4H-SiC, complex formed by vanadium at the silicon position and a carbon antisite on the silicon site, 4H polytype, charge 0, spin 1/2, on the quasi-cubic site of Si and the quasi-cubic site of Si, about C1 symmetry, nucleus: V with 4 C at 1.96 to 1.99 Å, part of the defect and with the most spin / DD-PBE0 on HSE06 geometries / net spin on the atom (in its Voronoi cell): 0.982 electrons
monoclinic HfO2 (P21/c), Ca on Hf's site next to W on Hf's site, charge +1, spin 1/2, about C1 symmetry, nucleus: Hf with 7 O at 2.04 to 2.23 Å, 2.22 Å from the atom with the most spin / PBEsol on HSE06 geometries (remark: this charge is never the stable one) / net spin on the atom (in its Voronoi cell): -0.010 electrons
Si, Se_Si–Au_Si, charge 0, spin 1/2, about Cs symmetry, nucleus: Si with 3 Si at 2.32 to 2.36 Å and 1 Au at 2.37 Å, 2.37 Å from the atom with the most spin, mean of 2 alike / DD-PBE0 on HSE06 geometries (remark: sensitive to the k-mesh) / net spin on the atom (in its Voronoi cell): 0.173 electrons
monoclinic ZrO2, N_O–La_Zr, charge -1, spin 1/2, on the O site with 4 Zr at a mean 2.21 Å, about C1 symmetry, nucleus: La with 6 O at 2.24 to 2.46 Å and 1 N at 2.44 Å, part of the defect, 2.44 Å from the atom with the most spin / DD-PBE0 on HSE06 geometries (remark: this charge is never the stable one) / net spin on the atom (in its Voronoi cell): 0.051 electrons
HfZrO4 (Pc), Si on Hf's site next to interstitial O, polar orthorhombic phase, Hf and Zr in alternate (001) planes, charge +1, spin 1/2, about C1 symmetry, nucleus: Si with 6 O at 1.73 to 1.88 Å, part of the defect, 1.83 Å from the atom with the most spin / DFT-HSE06 (remark: this charge is never the stable one) / net spin on the atom (in its Voronoi cell): -0.006 electrons / net s spin on the atom (in its PAW sphere): -0.002 electrons / net p spin on the atom (in its PAW sphere): -0.004 electrons / net d spin on the atom (in its PAW sphere): -0.001 electrons